Calculated properties

compound  case  method  remark  defect formation energy from the H-passivated site, charge state +1 [eV]  defect formation energy from the H-passivated site, charge state 0 [eV]  defect formation energy from the H-passivated site, charge state -1 [eV]
nitrogen-incorporated SiO$_{2}$ on Si(001)  Si dangling bond (backed by three Si, a centre of the Pb family) near the interface, 1.0 Å into the Si from interface 1, E$_{F}$ at the Si VBM (p-type limit), against H$_{2}$ molecules  HISS  one site in one model; not checked against measurements  1.15  1.01  2.39